Relaxed structures from a DFT study of Fe on Ga's site at the Ga core of the 30° Shockley partial in GaSb (F-43m)

They can include metastable forms and reference structures, such as a clean host or a free molecule. Learned potentials proposed many of the starting structures, and made any amorphous part.

The defect in the dipole's cell (FeGa287Sb288, net moment 3 μB), relaxed in r2SCAN:
576
Lattice="23.1983 -21.2788 1.0439 21.9976 21.2788 -0.9209 0 0 17.3492" pbc="T T T"
Sb 13.516 10.179 -0.385
Ga 16.042 11.053 -0.253
Ga 31.077 11.065 -0.312
Sb 18.607 6.639 -0.194
Sb 26.134 6.623 -0.152
Ga 21.118 7.514 -0.156
Ga 28.629 7.502 -0.206
Sb 21.086 10.169 -0.178
Sb 28.594 10.155 -0.222
Ga 23.593 11.048 -0.17
Sb 16.066 13.717 -0.233
Ga 18.588 14.599 -0.156
Ga 26.091 14.588 -0.169
Sb 23.716 3.085 -0.062
Ga 18.676 3.986 -0.118
Ga 26.21 3.97 -0.082
Sb 23.591 13.705 -0.141
Sb 26.118 17.244 -0.095
Sb 18.65 17.258 -0.076
Ga 21.174 18.153 -0.043
Sb 21.346 -0.449 0.083
Sb 29.032 -0.434 0.104
Ga 23.837 0.432 0.072
Ga 16.464 0.451 0.064
Ga 31.581 0.478 0.073
Ga 21.502 -3.1 0.201
Sb 14.02 -0.481 0.151
Ga 14.038 -3.144 0.303
Ga 29.088 -3.089 0.293
Sb 31.692 -7.505 0.442
Ga 11.61 -6.826 0.497
Ga 34.205 -6.558 0.545
Sb 11.628 -4.213 0.505
Sb 34.235 -3.873 0.465
Sb 9.079 -7.582 0.637
Ga 6.606 -3.132 0.766
Ga 36.804 -3.053 0.861
Sb 6.646 -0.454 0.926
Ga 4.208 0.479 1.034
Sb 36.881 -0.399 1.145
Sb 44.587 -0.459 1.165
Ga 42.111 0.447 1.22
Sb 4.566 3.12 1.295
Ga 7.122 3.986 1.369
Sb 7.179 6.647 1.476
Ga 37.312 4.107 1.597
Sb 37.372 6.732 1.64
Ga 9.716 7.497 1.693
Sb 12.362 3.044 1.831
Ga 32.368 7.563 1.798
Sb 32.344 10.202 1.826
Ga 12.254 11.094 1.756
Sb 34.914 3.097 1.888
Sb 14.813 6.635 1.866
Sb 17.31 10.178 1.932
Sb 10.365 -0.673 1.999
Ga 14.869 3.976 1.953
Ga 29.957 3.977 2.029
Sb 22.377 6.626 2.022
Sb 29.894 6.633 1.951
Ga 17.331 7.519 1.959
Ga 24.879 7.505 2.016
Sb 24.843 10.158 1.995
Ga 27.342 11.037 1.953
Ga 19.826 11.055 1.987
Sb 19.837 13.714 2.017
Sb 27.331 13.688 1.981
Ga 22.349 14.597 2.038
Sb 19.947 3.093 2.075
Sb 27.471 3.087 2.089
Ga 22.449 3.973 2.091
Sb 22.398 17.254 2.119
Ga 24.906 18.151 2.102
Sb 25.14 -0.454 2.228
Ga 27.633 0.433 2.195
Ga 22.77 -17.265 2.331
Sb 17.614 -0.448 2.294
Ga 12.735 0.437 2.263
Ga 20.102 0.444 2.252
Sb 20.268 -18.165 2.356
Sb 22.835 -14.609 2.419
Ga 25.346 -13.723 2.434
Ga 22.836 -6.636 2.442
Sb 22.776 -3.983 2.377
Ga 17.757 -3.101 2.398
Ga 25.28 -3.105 2.387
Sb 32.771 -0.365 2.4
Ga 17.865 -13.689 2.479
Sb 25.372 -11.064 2.471
Sb 17.862 -11.044 2.513
Ga 20.359 -10.166 2.467
Ga 27.887 -10.183 2.521
Sb 20.334 -7.515 2.455
Sb 27.885 -7.522 2.501
Ga 15.316 -6.659 2.533
Sb 15.275 -4.005 2.481
Sb 30.379 -3.966 2.496
Ga 30.402 -6.63 2.585
Ga 10.336 -3.262 2.611
Ga 32.892 -3.022 2.58
Sb 32.94 -11.102 2.689
Ga 12.85 -10.218 2.655
Sb 12.836 -7.576 2.689
Sb 35.469 -7.506 2.745
Ga 7.826 -6.715 2.823
Fe 35.122 0.648 2.806
Sb 7.841 -4.072 2.881
Ga 38 -6.653 2.964
Sb 38.049 -3.991 3.032
Ga 8.107 0.452 2.986
Ga 40.59 -3.118 3.138
Sb 3.045 -0.46 3.208
Sb 40.797 -0.452 3.339
Ga 0.571 0.455 3.266
Ga 38.313 0.451 3.295
Sb 8.433 3.067 3.525
Sb 38.547 3.115 3.688
Ga 36.111 7.565 3.83
Ga 11.001 3.882 3.923
Sb 10.996 6.573 3.895
Ga 33.629 4.154 3.953
Sb 33.594 6.767 3.974
Ga 13.517 7.499 4.008
Sb 13.516 10.178 3.954
Ga 31.096 11.053 4.021
Sb 18.601 6.631 4.145
Ga 28.638 7.517 4.122
Sb 28.6 10.167 4.112
Ga 16.038 11.065 4.086
Sb 16.053 13.734 4.106
Sb 16.155 3.091 4.166
Sb 31.205 3.095 4.194
Ga 18.67 3.975 4.223
Ga 26.208 3.97 4.249
Sb 26.145 6.624 4.182
Ga 21.113 7.51 4.182
Sb 21.087 10.167 4.158
Ga 23.595 11.049 4.167
Sb 23.603 13.707 4.194
Ga 18.577 14.605 4.183
Ga 26.108 14.593 4.167
Sb 26.156 17.253 4.239
Sb 23.717 3.087 4.271
Sb 18.628 17.265 4.265
Ga 21.15 18.155 4.297
Sb 28.776 -0.468 4.431
Sb 21.399 -0.449 4.407
Ga 16.297 0.446 4.432
Ga 23.887 0.436 4.39
Ga 31.231 0.415 4.385
Sb 23.998 -18.162 4.495
Ga 19.034 -17.263 4.545
Ga 26.52 -17.263 4.516
Ga 21.513 -3.102 4.536
Sb 13.795 -0.476 4.544
Sb 19.086 -14.607 4.63
Sb 26.593 -14.607 4.608
Ga 21.585 -13.721 4.597
Sb 21.6 -11.064 4.633
Ga 24.106 -10.184 4.636
Sb 24.088 -7.529 4.621
Ga 19.078 -6.642 4.625
Sb 19.021 -3.99 4.564
Sb 26.544 -4 4.58
Ga 14.012 -3.125 4.644
Ga 29.052 -3.111 4.623
Ga 29.117 -13.729 4.678
Sb 29.153 -11.066 4.704
Ga 16.606 -10.178 4.693
Sb 16.584 -7.53 4.687
Ga 26.598 -6.655 4.653
Sb 14.119 -11.081 4.79
Ga 31.678 -10.187 4.83
Sb 31.691 -7.512 4.78
Ga 11.548 -6.65 4.843
Sb 34.226 -3.915 4.795
Ga 34.213 -6.593 4.886
Sb 11.524 -3.98 4.857
Sb 9.074 -7.577 4.975
Ga 6.668 -3.145 5.097
Ga 36.774 -3.074 5.187
Sb 6.914 -0.479 5.204
Ga 4.413 0.451 5.325
Ga 34.636 0.713 5.299
Sb 44.471 -0.453 5.516
Sb 37.038 -0.414 5.483
Ga 41.98 0.455 5.57
Sb 4.595 3.108 5.621
Ga 7.137 3.978 5.688
Sb 7.191 6.643 5.801
Ga 37.334 4.047 5.886
Sb 37.352 6.69 5.975
Ga 9.723 7.496 6.024
Sb 34.837 3.229 6.089
Ga 12.256 11.091 6.097
Sb 12.326 3.025 6.189
Sb 14.802 6.619 6.209
Ga 32.358 7.569 6.18
Sb 32.342 10.207 6.184
Ga 14.852 3.952 6.299
Ga 29.934 3.992 6.334
Sb 29.881 6.645 6.292
Ga 17.323 7.508 6.296
Ga 24.882 7.502 6.349
Sb 17.308 10.171 6.263
Sb 24.844 10.155 6.332
Ga 27.342 11.031 6.293
Ga 19.826 11.05 6.321
Sb 19.84 13.71 6.345
Sb 27.327 13.682 6.325
Sb 19.953 3.092 6.411
Sb 27.455 3.087 6.43
Ga 22.453 3.971 6.429
Sb 22.381 6.625 6.357
Ga 22.352 14.596 6.368
Sb 22.406 17.255 6.441
Ga 24.914 18.156 6.423
Sb 32.607 -0.43 6.535
Ga 20.13 0.443 6.549
Sb 17.648 -0.453 6.565
Sb 25.088 -0.46 6.603
Ga 27.562 0.434 6.592
Sb 20.243 -18.164 6.702
Ga 22.754 -17.267 6.675
Sb 22.767 -3.991 6.721
Ga 17.759 -3.106 6.722
Ga 25.268 -3.112 6.729
Sb 22.824 -14.611 6.759
Ga 17.847 -13.71 6.812
Ga 25.335 -13.721 6.775
Sb 25.366 -11.064 6.809
Ga 20.349 -10.178 6.808
Sb 20.325 -7.525 6.799
Sb 27.878 -7.528 6.837
Ga 22.826 -6.645 6.785
Sb 15.278 -4.01 6.801
Sb 30.358 -3.978 6.831
Ga 12.575 0.421 6.765
Sb 17.851 -11.059 6.853
Ga 27.882 -10.187 6.862
Ga 15.321 -6.663 6.858
Ga 30.396 -6.641 6.921
Ga 32.877 -3.066 6.891
Sb 32.942 -11.103 7.025
Ga 12.849 -10.221 6.957
Sb 12.839 -7.581 6.955
Sb 35.469 -7.51 7.093
Ga 10.309 -3.259 7.136
Ga 7.821 -6.727 7.168
Ga 37.991 -6.63 7.308
Sb 7.819 -4.087 7.254
Sb 38.024 -3.957 7.39
Ga 40.571 -3.107 7.482
Sb 3.089 -0.451 7.46
Ga 0.608 0.456 7.526
Ga 7.941 0.477 7.491
Sb 10.294 -0.667 7.748
Sb 40.687 -0.438 7.721
Ga 38.18 0.51 7.819
Sb 8.396 3.089 7.881
Sb 38.493 3.152 8.061
Sb 10.986 6.58 8.237
Ga 36.107 7.564 8.17
Ga 10.979 3.894 8.272
Ga 33.624 4.02 8.33
Sb 33.62 6.674 8.315
Ga 13.512 7.499 8.347
Sb 13.518 10.176 8.291
Ga 16.041 11.062 8.416
Ga 31.078 11.062 8.363
Sb 16.063 13.73 8.431
Sb 16.176 3.087 8.503
Sb 31.163 3.125 8.521
Sb 18.61 6.637 8.48
Sb 26.133 6.623 8.524
Ga 21.121 7.512 8.519
Ga 28.627 7.506 8.47
Sb 21.088 10.168 8.495
Sb 28.593 10.157 8.454
Ga 23.595 11.046 8.504
Sb 23.592 13.703 8.532
Ga 18.588 14.603 8.511
Ga 26.093 14.586 8.505
Sb 23.712 3.083 8.615
Ga 18.68 3.983 8.558
Ga 26.205 3.97 8.595
Sb 26.119 17.243 8.577
Sb 18.647 17.262 8.585
Ga 21.171 18.157 8.623
Sb 28.875 -0.455 8.744
Ga 16.47 0.45 8.742
Ga 31.347 0.485 8.679
Sb 24.008 -18.164 8.82
Ga 26.53 -17.267 8.839
Sb 14.024 -0.481 8.828
Sb 21.342 -0.451 8.763
Ga 23.83 0.431 8.755
Ga 19.009 -17.267 8.889
Sb 26.598 -14.61 8.935
Ga 21.575 -13.725 8.936
Sb 19.005 -3.988 8.905
Sb 26.548 -3.993 8.918
Ga 21.499 -3.104 8.877
Sb 19.072 -14.61 8.97
Ga 29.125 -13.74 9.008
Sb 21.599 -11.068 8.972
Sb 29.155 -11.073 9.04
Ga 16.593 -10.185 9.032
Ga 24.105 -10.184 8.975
Sb 16.567 -7.533 9.028
Sb 24.092 -7.528 8.959
Ga 19.062 -6.643 8.966
Ga 26.603 -6.649 8.99
Ga 14.039 -3.144 8.979
Ga 29.058 -3.106 8.965
Sb 14.095 -11.065 9.126
Sb 31.687 -7.512 9.119
Sb 34.22 -3.891 9.137
Ga 31.679 -10.189 9.167
Ga 11.611 -6.827 9.173
Ga 34.205 -6.576 9.222
Sb 11.63 -4.213 9.181
Sb 9.08 -7.584 9.313
Ga 6.608 -3.134 9.44
Ga 36.768 -3.031 9.572
Sb 6.647 -0.455 9.596
Ga 4.209 0.479 9.699
Sb 44.562 -0.452 9.812
Ga 42.075 0.45 9.855
Sb 36.899 -0.379 10.005
Sb 4.567 3.119 9.967
Ga 7.123 3.986 10.043
Sb 7.18 6.647 10.151
Ga 37.308 4.062 10.284
Sb 37.352 6.699 10.322
Ga 9.717 7.497 10.368
Ga 12.256 11.093 10.432
Sb 12.363 3.044 10.506
Sb 34.828 3.222 10.52
Sb 14.814 6.634 10.541
Ga 32.361 7.566 10.489
Sb 32.343 10.204 10.506
Ga 14.87 3.975 10.628
Sb 29.888 6.636 10.632
Ga 17.332 7.518 10.63
Sb 17.312 10.178 10.598
Ga 27.344 11.036 10.632
Sb 10.365 -0.674 10.675
Ga 29.948 3.982 10.72
Sb 22.38 6.625 10.7
Ga 24.882 7.503 10.695
Sb 24.845 10.157 10.672
Ga 19.828 11.056 10.658
Sb 19.838 13.714 10.684
Sb 27.331 13.688 10.657
Ga 22.349 14.598 10.708
Sb 19.951 3.092 10.754
Sb 27.466 3.086 10.771
Ga 22.454 3.971 10.772
Sb 22.398 17.255 10.785
Ga 24.905 18.151 10.771
Sb 25.128 -0.457 10.921
Sb 32.509 -0.439 10.887
Ga 12.735 0.437 10.938
Ga 20.11 0.443 10.937
Ga 27.614 0.433 10.902
Sb 20.253 -18.167 11.028
Ga 22.76 -17.268 11.002
Sb 17.62 -0.448 10.973
Sb 22.829 -14.613 11.091
Ga 25.341 -13.728 11.108
Sb 25.366 -11.07 11.145
Ga 20.35 -10.176 11.143
Sb 20.329 -7.523 11.13
Ga 22.83 -6.642 11.119
Sb 22.771 -3.988 11.055
Ga 17.758 -3.102 11.074
Ga 25.274 -3.109 11.068
Ga 17.847 -13.707 11.157
Sb 17.852 -11.057 11.188
Ga 27.882 -10.191 11.196
Sb 27.875 -7.532 11.175
Ga 15.316 -6.66 11.208
Sb 15.276 -4.006 11.157
Sb 30.35 -3.986 11.174
Ga 32.858 -3.062 11.235
Ga 12.852 -10.222 11.332
Ga 30.39 -6.646 11.261
Ga 10.336 -3.263 11.286
Ga 34.81 0.706 11.348
Sb 32.941 -11.102 11.365
Sb 12.837 -7.579 11.365
Sb 35.475 -7.507 11.422
Ga 7.827 -6.718 11.5
Ga 38.008 -6.654 11.637
Sb 7.841 -4.074 11.556
Sb 38.063 -3.992 11.71
Ga 8.104 0.451 11.66
Ga 40.611 -3.125 11.812
Sb 3.042 -0.458 11.868
Ga 0.567 0.456 11.917
Sb 40.884 -0.469 12.025
Ga 38.42 0.405 12.088
Sb 8.433 3.066 12.199
Sb 38.541 3.089 12.384
Ga 36.115 7.561 12.517
Ga 11 3.882 12.597
Sb 10.995 6.572 12.57
Sb 13.517 10.178 12.629
Ga 33.636 4.169 12.694
Sb 33.596 6.776 12.666
Ga 13.516 7.499 12.683
Ga 31.098 11.048 12.705
Sb 16.155 3.09 12.841
Sb 18.6 6.633 12.818
Ga 28.643 7.513 12.811
Sb 21.086 10.169 12.832
Sb 28.601 10.165 12.793
Ga 16.041 11.055 12.755
Ga 23.594 11.051 12.841
Sb 16.062 13.719 12.774
Ga 26.105 14.595 12.841
Sb 31.219 3.091 12.869
Ga 18.67 3.976 12.898
Ga 26.22 3.966 12.939
Sb 26.149 6.622 12.864
Ga 21.112 7.512 12.857
Sb 23.6 13.709 12.868
Ga 18.584 14.596 12.857
Sb 18.642 17.253 12.938
Sb 26.152 17.255 12.912
Sb 23.726 3.087 12.955
Ga 21.16 18.151 12.969
Sb 28.826 -0.456 13.118
Sb 21.412 -0.447 13.096
Ga 16.296 0.446 13.107
Ga 23.905 0.437 13.094
Ga 31.297 0.414 13.081
Sb 23.996 -18.161 13.163
Ga 19.022 -17.268 13.221
Ga 26.519 -17.263 13.186
Sb 19.024 -3.989 13.241
Ga 21.516 -3.1 13.215
Sb 13.794 -0.476 13.219
Sb 19.084 -14.611 13.305
Sb 26.594 -14.606 13.28
Ga 21.584 -13.722 13.271
Sb 21.6 -11.065 13.308
Ga 24.106 -10.183 13.311
Sb 24.09 -7.527 13.297
Ga 26.6 -6.65 13.329
Ga 19.079 -6.642 13.302
Sb 26.549 -3.995 13.259
Ga 14.011 -3.125 13.319
Ga 29.058 -3.103 13.311
Ga 29.119 -13.727 13.352
Sb 29.156 -11.062 13.379
Ga 16.607 -10.179 13.37
Sb 16.586 -7.53 13.362
Sb 14.122 -11.084 13.466
Ga 31.682 -10.181 13.505
Sb 31.699 -7.504 13.453
Ga 11.547 -6.65 13.518
Sb 11.523 -3.98 13.532
Sb 34.246 -3.881 13.463
Ga 34.219 -6.567 13.552
Sb 9.074 -7.58 13.653
Ga 6.665 -3.145 13.771
Ga 36.824 -3.083 13.885
Sb 6.907 -0.478 13.876
Ga 34.92 0.697 13.866
Ga 4.404 0.452 13.996
Sb 44.522 -0.459 14.19
Ga 42.053 0.455 14.25
Sb 37.222 -0.464 14.284
Sb 4.592 3.109 14.294
Ga 7.136 3.978 14.361
Sb 7.19 6.643 14.475
Ga 37.356 4.057 14.582
Sb 37.37 6.697 14.658
Ga 9.723 7.497 14.698
Sb 34.89 3.193 14.779
Ga 12.254 11.099 14.769
Sb 12.323 3.025 14.863
Sb 14.8 6.619 14.883
Ga 32.371 7.558 14.882
Sb 17.308 10.169 14.938
Sb 32.347 10.199 14.869
Ga 14.85 3.952 14.973
Ga 29.969 3.974 15.029
Sb 22.379 6.627 15.032
Sb 29.894 6.632 14.975
Ga 17.322 7.508 14.971
Ga 24.881 7.504 15.025
Sb 24.842 10.157 15.007
Ga 19.825 11.049 14.997
Ga 27.34 11.033 14.97
Sb 19.841 13.708 15.024
Sb 27.325 13.683 15
Ga 22.352 14.596 15.044
Sb 19.953 3.094 15.086
Sb 27.483 3.084 15.118
Ga 22.453 3.974 15.105
Sb 22.406 17.254 15.119
Ga 24.914 18.157 15.1
Sb 17.646 -0.453 15.24
Sb 32.796 -0.369 15.174
Ga 20.126 0.445 15.226
Ga 22.759 -17.262 15.345
Sb 25.148 -0.45 15.298
Ga 27.648 0.433 15.306
Sb 20.252 -18.161 15.373
Sb 22.831 -14.606 15.432
Ga 25.34 -13.715 15.448
Sb 22.777 -3.983 15.398
Ga 17.759 -3.105 15.397
Ga 25.28 -3.104 15.409
Ga 12.57 0.421 15.438
Ga 17.859 -13.701 15.49
Sb 17.859 -11.052 15.529
Sb 25.372 -11.058 15.482
Ga 20.356 -10.171 15.484
Ga 27.889 -10.177 15.536
Sb 20.332 -7.518 15.474
Sb 27.891 -7.515 15.511
Ga 15.322 -6.662 15.532
Ga 22.834 -6.638 15.461
Sb 15.278 -4.009 15.475
Sb 30.39 -3.955 15.505
Ga 12.85 -10.218 15.631
Sb 12.839 -7.579 15.628
Ga 30.41 -6.621 15.593
Ga 32.909 -3.013 15.562
Sb 32.943 -11.101 15.7
Sb 35.469 -7.5 15.764
Ga 7.819 -6.725 15.843
Ga 10.306 -3.259 15.81
Sb 7.816 -4.085 15.928
Ga 38.006 -6.667 15.983
Sb 38.06 -4.01 16.061
Sb 3.097 -0.451 16.142
Ga 40.595 -3.121 16.159
Ga 0.62 0.457 16.217
Ga 7.934 0.477 16.165
Sb 10.289 -0.667 16.422
Sb 40.819 -0.458 16.41
Ga 38.361 0.49 16.506
Sb 8.393 3.089 16.555
Sb 38.527 3.149 16.747
Ga 36.115 7.58 16.843
Ga 10.977 3.894 16.946
Sb 10.985 6.58 16.911
Sb 33.65 6.638 17
Ga 13.51 7.501 17.02
Ga 33.708 3.969 17.057
Sb 16.173 3.088 17.176
Sb 31.225 3.108 17.212
Sb 24.01 -18.16 17.495
Ga 26.531 -17.265 17.514
Ga 19.026 -17.259 17.566
Sb 19.088 -14.602 17.645
Sb 26.6 -14.608 17.609
Ga 21.588 -13.717 17.61
Sb 21.609 -11.059 17.646
Ga 24.115 -10.174 17.649
Sb 24.105 -7.517 17.633
Ga 19.065 -6.638 17.639
Sb 19.007 -3.985 17.578
Sb 26.572 -3.977 17.592
Ga 29.126 -13.737 17.683
Sb 29.158 -11.069 17.714
Ga 16.597 -10.179 17.706
Sb 16.57 -7.528 17.702
Ga 26.617 -6.635 17.664
Sb 14.099 -11.053 17.799
Ga 31.681 -10.183 17.841
